compound & case & theory & remark & result \\
\hline
InGaZnO4 in the amorphous state & In atom (bonded to 5 O and 1 H; to 6 O without the defect; 1.83 Å from the defect) at an O vacancy holding one H (charge -1; as H on metal; the missing O was bonded to 3 In and 1 Zn; nearest metals In at 2.1 Å, In at 2.1 Å, In at 2.4 Å, Zn at 2.4 Å and Zn at 3.0 Å) & HSE06 on r²SCAN geometries & such values missed their lab check, which had only other elements; a learned potential made the glass; it may ionize in a larger cell; metals trap two of the electrons, and in HSE06 such forms are almost never as stable as charge +1 & quadrupole coupling C_Q of ¹¹⁵In -295 MHz \\
In-Ga-Zn oxide (amorphous, 10:1:1 metal atomic ratio) & In atom (neighbours O at 2.05, 2.06, 2.11, 2.15 and 2.30 Å; nearest metal In at 3.30 Å; 3.4 Å from the defect) at interstitial H (charge +1; as a hydroxyl; nearest metals Ga at 2.4 Å, In at 2.6 Å, In at 2.8 Å, In at 2.9 Å and Zn at 3.2 Å) & r²SCAN & such values missed their lab check, which had only other elements; a learned potential made the glass; includes a lasting rearrangement of the glass; the sign means little, as η is near 1 & quadrupole coupling C_Q of ¹¹⁵In 244 MHz; field-gradient asymmetry η 0.99 \\
In2O3 in the amorphous state & In atom (neighbours O at 2.13, 2.13, 2.18, 2.26, 2.32 and 2.32 Å; nearest metal In at 3.17 Å; 3.32 Å from the defect) at an O vacancy (charge +2; the missing O was bonded to 4 In; nearest metals In at 2.1 Å, In at 2.3 Å, In at 2.6 Å, In at 2.7 Å and In at 3.3 Å) & r²SCAN & such values missed their lab check, which had only other elements; a learned potential made the glass & quadrupole coupling C_Q of ¹¹⁵In 108 MHz; field-gradient asymmetry η 0.57 \\
In-Ga-Zn oxide (amorphous, 2:3:1 metal atomic ratio) & In atom (bonded to 5 O; to 6 O without the defect; 2.62 Å from the defect) at an O vacancy (charge 0; the missing O was bonded to 1 In and 2 Ga; nearest metals Ga at 1.7 Å, Ga at 1.8 Å, In at 2.6 Å, In at 3.2 Å and Zn at 3.5 Å) & r²SCAN & such values missed their lab check, which had only other elements; a learned potential made the glass & quadrupole coupling C_Q of ¹¹⁵In 341 MHz; field-gradient asymmetry η 0.26 \\
a-In-Zn-O (cation ratio In:Zn = 5:1) & In atom (neighbours O at 2.03, 2.03, 2.16, 2.21 and 2.30 Å; nearest metal In at 3.11 Å; 2.54 Å from the defect) at interstitial H (charge +1; as a hydroxyl; nearest metals In at 2.5 Å, In at 2.6 Å, In at 2.7 Å, In at 2.8 Å and Zn at 2.9 Å) & HSE06 on r²SCAN geometries & such values missed their lab check, which had only other elements; a learned potential made the glass & quadrupole coupling C_Q of ¹¹⁵In -347 MHz; field-gradient asymmetry η 0.48 \\
a-In-Ga-O (cation ratio In:Ga = 2:1) & In atom (bonded to 6 O and 1 H; to 6 O without the defect; 2.43 Å from the defect) at an O vacancy holding one H (charge -1; as H on metal; the missing O was bonded to 2 In and 1 Ga; nearest metals In at 1.6 Å, Ga at 1.8 Å, In at 2.2 Å, In at 3.5 Å and In at 3.5 Å) & LAK on r²SCAN geometries & such values missed their lab check, which had only other elements; a learned potential made the glass; it may ionize in a larger cell; metals trap two of the electrons, and in HSE06 such forms are almost never as stable as charge +1; the sign means little, as η is near 1 & quadrupole coupling C_Q of ¹¹⁵In -242 MHz \\
a-In-Ga-O (cation ratio In:Ga = 1:1) & In atom (with a share of the trapped electrons; neighbours O at 2.06, 2.11 and 2.24 Å; nearest metal In at 2.79 Å; 4.55 Å from the defect) at interstitial H (charge -1; as a hydroxyl; nearest metals Ga at 2.3 Å, Ga at 2.6 Å, In at 2.6 Å, Ga at 2.7 Å and In at 2.7 Å) & LAK on r²SCAN geometries & such values missed their lab check, which had only other elements; a learned potential made the glass; metals trap two of the electrons, and in HSE06 such forms are almost never as stable as charge +1; includes a lasting rearrangement of the glass & quadrupole coupling C_Q of ¹¹⁵In 413 MHz; field-gradient asymmetry η 0.39 \\
amorphous In-Zn oxide (In:Zn = 2:1) & In atom (bonded to 6 O; 3.95 Å from the defect) at an O vacancy holding one H (charge -1; as H on metal; the missing O was bonded to 3 In; nearest metals In at 1.7 Å, In at 1.9 Å, In at 2.2 Å, In at 3.3 Å and In at 3.7 Å) & HSE06 on r²SCAN geometries & such values missed their lab check, which had only other elements; a learned potential made the glass; it may ionize in a larger cell; metals trap two of the electrons, and in HSE06 such forms are almost never as stable as charge +1; the sign means little, as η is near 1 & quadrupole coupling C_Q of ¹¹⁵In 109 MHz \\
a-In-Zn-O (cation ratio In:Zn = 1:2) & In atom (bonded to 6 O at 2.12 to 2.53 Å), defect-free, quenched sample 3 & r²SCAN with semicore states & such values missed their lab check, which had only other elements; a learned potential made the glass & quadrupole coupling C_Q of ¹¹⁵In 166 MHz \\
amorphous In-Ga-Zn oxide (In:Ga:Zn = 2:1:2) & In atom (bonded to 6 O; 2.37 Å from the defect) at an O vacancy (charge +2; the missing O was bonded to 2 In and 1 Zn; nearest metals In at 1.7 Å, In at 2.4 Å, Zn at 2.8 Å, Ga at 3.1 Å and Zn at 3.5 Å) & HSE06 on r²SCAN geometries & such values missed their lab check, which had only other elements; a learned potential made the glass & quadrupole coupling C_Q of ¹¹⁵In -231 MHz \\
a-In-Ga-O (cation ratio In:Ga = 3:1) & In atom (bonded to 6 O at 2.10 to 2.27 Å), defect-free, quenched sample 6 & LAK on r²SCAN geometries & such values missed their lab check, which had only other elements; a learned potential made the glass & quadrupole coupling C_Q of ¹¹⁵In 186 MHz \\
In-Ga-Zn oxide (amorphous, 3:1:1 metal atomic ratio) & In atom (bonded to 6 O; 3.39 Å from the defect) at interstitial H (charge -1; as H on metal; nearest metals Zn at 1.7 Å, In at 1.8 Å, Zn at 2.8 Å, Ga at 3.1 Å and In at 3.2 Å) & LAK on r²SCAN geometries & such values missed their lab check, which had only other elements; a learned potential made the glass; usually not the lowest form at this charge & quadrupole coupling C_Q of ¹¹⁵In -164 MHz \\
amorphous In-Ga-Zn oxide (In:Ga:Zn = 3:2:1) & In atom (bonded to 6 O; 3.97 Å from the defect) at an O vacancy (charge 0; the missing O was bonded to 1 In and 2 Ga; nearest metals In at 1.7 Å, Ga at 1.8 Å, Ga at 2.6 Å, Ga at 3.1 Å and In at 3.8 Å) & LAK on r²SCAN geometries & such values missed their lab check, which had only other elements; a learned potential made the glass & quadrupole coupling C_Q of ¹¹⁵In -130 MHz \\
In-Ga-Zn oxide (amorphous, 2:1:1 metal atomic ratio) & In atom (bonded to 7 O; 3.69 Å from the defect) at an O vacancy (charge 0; the missing O was bonded to 1 In and 2 Ga; nearest metals Ga at 1.1 Å, Ga at 1.7 Å, In at 2.6 Å, In at 3.0 Å and Zn at 3.3 Å) & r²SCAN & such values missed their lab check, which had only other elements; a learned potential made the glass & quadrupole coupling C_Q of ¹¹⁵In 227 MHz; field-gradient asymmetry η 0.87 \\
In-Ga-Zn oxide (amorphous, 4:1:1 metal atomic ratio) & In atom (with a share of the trapped electrons; neighbours O at 2.04, 2.10, 2.29 and 2.36 Å; nearest metal In at 2.66 Å; 2.27 Å from the defect) at an O vacancy (charge 0; the missing O was bonded to 3 In; nearest metals In at 1.5 Å, In at 2.3 Å, In at 2.8 Å, In at 3.8 Å and In at 3.9 Å) & LAK on r²SCAN geometries & such values missed their lab check, which had only other elements; a learned potential made the glass; includes a lasting rearrangement of the glass & quadrupole coupling C_Q of ¹¹⁵In 265 MHz; field-gradient asymmetry η 0.55 \\
In-Ga-Zn oxide (amorphous, 1:1:4 metal atomic ratio) & In atom (bonded to 5 O at 2.10 to 2.24 Å), defect-free, quenched sample 6 & LAK on r²SCAN geometries & such values missed their lab check, which had only other elements; a learned potential made the glass & quadrupole coupling C_Q of ¹¹⁵In -99 MHz \\